Computed values

We ran DFT (LDA) on Co2SbAsS2 in P21, monoclinic and found that its volume is 14.7 Å³/atom. When CaZn5O6 in C222, orthorhombic is calculated with PET-OMAD-S (machine-learned potential), the volume is 12.5 Å³/atom.